Q: What does r²SCAN give for the (111) face of CrB-type PtZr?
A: The r2SCAN-calculated fluorine adsorption energy ΔE_F is -2.083 eV.

Task: estimate the RPBE result for the (110) face of gamma2-Zn13Co (remark: on (110), next to Zn).
Answer: RPBE activation energy for CO2 dissociation from the gas phase 1.11 eV, dissociative chemisorption energy of CO2 with fragments on neighbouring sites at the RPBE level 0.90 eV and RPBE transition-state energy for CO2 dissociation 1.11 eV